{"compound": "GaAl4As5", "space_group": "I-4", "method": "TASK", "theoretical band gap [eV]": 2.46}
{"compound": "Sr2LaBiO6", "space_group": "R-3", "method": "SevenNet-l3i5 (machine-learned potential)", "elastic constant C44 [GPa]": 42.83, "Poisson's ratio (Hill average)": 0.291, "longitudinal speed of sound in a polycrystal [km/s]": 5.062, "transverse speed of sound in a polycrystal [km/s]": 2.746, "elastic Debye temperature [K]": 357.2}
{"compound": "FeNiP", "space_group": "P-62m", "system": "shear strain of +1.8% between the [11-20] and [0001] directions", "method": "PBEsol", "density of states within about 0.2 eV of the Fermi level [states/eV per atom]": 0.619, "spin polarisation near the Fermi level [%]": -70.03, "largest spin moment on one atom [μB]": 1.298, "energy relative to the unstrained cell [meV/atom]": 1.341, "shear stress [GPa]": 2.255}
{"compound": "LiAgAl2S4", "space_group": "I-4", "method": "r²SCAN", "lowest optical phonon at the zone centre (negative if imaginary) [cm⁻¹]": 68.53, "mean electronic relative permittivity": 4.632, "long-wavelength refractive index (mean over directions)": 2.152, "birefringence (extraordinary less ordinary index)": -0.027}
{"compound": "SrCd2PtPb", "space_group": "I4mm", "method": "r²SCAN", "density of states within about 0.2 eV of the Fermi level [states/eV per atom]": 0.525}
{"compound": "ScFe4Au", "space_group": "F-43m", "method": "PBEsol", "magnetic moment [μB/atom]": 1.40}
{"compound": "AlB2P2As", "space_group": "I-4m2", "system": "-1.5% biaxial strain parallel to (100)", "method": "r²SCAN", "lattice constant c [Å]": 14.98, "density [g/cm³]": 3.483, "mean distance to the nearest neighbour [Å]": 2.071, "shortest distance from Al to its first shell of neighbours [Å]": 2.280, "longest distance from Al to its first shell of neighbours [Å]": 2.291, "strain normal to the (100) plane [%]": 0.621}
{"compound": "Sr6Pb2SO", "space_group": "Fm-3m", "method": "AM05", "volume [Å³/atom]": 31.1}
{"compound": "NaBe4P3", "space_group": "R-3m", "system": "at the lattice parameters of NaBe4As3", "method": "HSE06", "theoretical band gap [eV]": 1.52}
{"compound": "GdIr2Ga2", "space_group": "I4/mmm", "method": "HSE06", "remark": "without LO-TO splitting", "highest zone-center phonon [cm-1]": 260}
{"compound": "Ba2Sr3Pd", "space_group": "Immm", "system": "(001) in-plane biaxial strain of -2.4%, no out-of-plane cell relaxation", "method": "AM05", "density of states within about 0.2 eV of the Fermi level [states/eV per atom]": 0.944}
{"compound": "Mg2CdZnO4", "space_group": "R3m", "system": "+1% uniaxial strain along [0001]", "method": "HSE06", "theoretical band gap [eV]": 3.00}
{"compound": "Hf2Au3", "space_group": "P4/nmm", "method": "MACE-MPA-0 (machine-learned potential)", "remark": "without LO-TO splitting", "highest zone-center phonon [cm-1]": 149}
{"compound": "Cu2ZnSiS4", "space_group": "Pc", "system": "under uniaxial strain of -2% in the [100] direction", "method": "DD-RSH-CAM", "theoretical smallest direct gap [eV]": 3.752, "observed": "unstrained Cu2ZnSiS4 (wurtz-stannite, Pmn21): smallest direct gap = 3.39 eV (single crystal, E perpendicular to c, extrapolated to 0 K, piezoreflectance)"}
{"compound": "BeHgMg2Te4", "space_group": "R3m", "method": "evGW0@PBEsol", "theoretical smallest direct gap [eV]": 1.722}
{"compound": "In4S2Te3Se", "space_group": "P1", "system": "-2% biaxial strain parallel to (010)", "method": "r²SCAN", "remark": "without LO-TO splitting", "highest zone-center phonon [cm-1]": 338}
{"compound": "Y4GaN5", "space_group": "Immm", "method": "HSE06", "theoretical smallest direct gap [eV]": 1.960}
{"compound": "Pd5Pt3Si4", "space_group": "I-42m", "method": "MACE-MPA-0 (machine-learned potential)", "shear modulus (Hill average) [GPa]": 47.75, "Young's modulus (Hill average) [GPa]": 130.1, "highest zone-centre vibration of the computed cell [cm⁻¹]": 362.2, "Poisson's ratio (Hill average)": 0.362, "longitudinal speed of sound in a polycrystal [km/s]": 4.509, "transverse speed of sound in a polycrystal [km/s]": 2.095}
{"compound": "Sn2SeTe", "space_group": "P4/nmm", "method": "r²SCAN", "density [g/cm³]": 6.163, "mean distance to the nearest neighbour [Å]": 3.002, "lattice constant a [Å]": 4.395, "lattice constant c [Å]": 12.39, "mean distance from the Sn site to its 6 nearest neighbours [Å]": 3.105}
{"compound": "Ti2TaMoC4", "space_group": "P2/m", "method": "r²SCAN", "theoretical band gap [eV]": 0.00}
{"compound": "Ca2PdAu", "space_group": "Fm-3m", "system": "+0.5% biaxial strain parallel to (110)", "method": "PET-OMat-S (machine-learned potential)", "lowest optical phonon at the zone centre (negative if imaginary) [cm⁻¹]": 45.15}
{"compound": "KZn2AlS4", "space_group": "I-42m", "method": "PET-MAD-S 1.6+D3(BJ) (machine-learned potential)", "formation energy [eV/atom]": -1.18}
{"compound": "Ga2Al3P3As2", "space_group": "Imm2", "method": "PBEsol", "formation energy [eV/atom]": -0.45}
{"compound": "Na2LiRhCl6", "space_group": "R3", "method": "r²SCAN", "lowest optical phonon at the zone centre (negative if imaginary) [cm⁻¹]": 67.21, "mean electronic relative permittivity": 2.946, "long-wavelength refractive index (mean over directions)": 1.716, "birefringence (extraordinary less ordinary index)": -0.118}